{"compound": "B2 HfIr(2 2 1)", "method": "PBEsol", "specific surface energy [J/m^2]": 1.83}
{"compound": "tetragonal NaLi4Mg4Zn6Al5Te20(3 1 0)", "space_group": "I-4", "method": "r²SCAN", "remark": "may be polar", "specific surface energy [J/m^2]": 0.41}
{"compound": "orthorhombic MgTa2O4(1 1 0)", "space_group": "Pnnm", "method": "r²SCAN", "specific surface energy [J/m^2]": 1.91}
{"compound": "orthorhombic Ni6SnSb(1 0 0)", "space_group": "Pmm2", "system": "treated as non-magnetic", "method": "r²SCAN", "specific surface energy [J/m^2]": 1.44}
{"compound": "orthorhombic LaIr(1 1 1)", "space_group": "Cmcm", "method": "r²SCAN+rVV10", "specific surface energy [J/m^2]": 1.20}
{"compound": "monoclinic Ca5Mg4N6(0 0 1)", "space_group": "C2/m", "method": "r²SCAN", "specific surface energy [J/m^2]": 0.60}
{"compound": "orthorhombic BeSiAs2(1 1 0)", "space_group": "Pna2_1", "method": "r²SCAN", "remark": "may be polar", "specific surface energy [J/m^2]": 0.93}
{"compound": "orthorhombic Cd2InO2(BO3)", "space_group": "Pbam", "system": "(0 0 1) slab", "method": "r²SCAN", "specific surface energy [J/m^2]": 0.90}